Pd₆Fe₅Ge (Immm, no. 71) by PET-OMat-S (machine-learned potential) → volume 14.1 Å³ per atom
GaAl₅P₅As (Pmm2, no. 25) by GFN1-xTB (tight binding) → bulk modulus B 69 GPa
NiPtFeSi₃ (Pmm2, no. 25) by GGA-PBEsol → lowest Γ-point phonon frequency excluding acoustic modes (imaginary reported as negative) 104.0 1/cm
La2BiTe (Cmme), +0.75% biaxial strain in the (001) plane by r²SCAN → volume 35.9 Å³ per atom
Ta₄HfC₃N (Cm, no. 8), under uniaxial strain of +1% in the [100] direction by rev-vdW-DF2 → D(E) averaged from about 0.2 eV below to about 0.2 eV above EF 0.438 states/eV per atom
GePtS₃Se (Pm, no. 6) by GGA-PBEsol → hole conductivity effective mass (directional harmonic mean) 0.910 m0
LuYC₃N₆ (R3, no. 146), lattice fixed to that of LuScC₃N₆ by DD-RSH-CAM → energy at which optical absorption first reaches 10 per micrometre 6.303 eV, reflectivity at 589 nm 9.542 %, refractive index at 589 nm 1.894, Im(ñ) at 589 nm 0.000, refractive index at 193 nm 2.935, Im(ñ) at 193 nm 0.398
NiAgCuCa₂O₂S₂ (I4̄m2, no. 119) by r²SCAN (remark: doubtful) → enthalpy of formation -1.51 eV per atom
Zn₄Li₁₀O₉ (P4₂/nmc, no. 137), ε_biax = +0.5% in the (001) plane by HSE06 → strain perpendicular to the (001) plane -0.375 %
Mo₅Ti₃ (Pbam, no. 55) by r²SCAN → volume 15.9 Å³ per atom
SnAg₂SiTe₄ (P1, no. 1), under uniaxial strain of +4.5% in the [010] direction by r2SCANh → calculated minimum direct band gap 0.790 eV
Ca₃SO₆ (R3̄, no. 148), lattice fixed to that of Ca₃SeO₆ by GGA-PBEsol → calculated minimum direct band gap 3.552 eV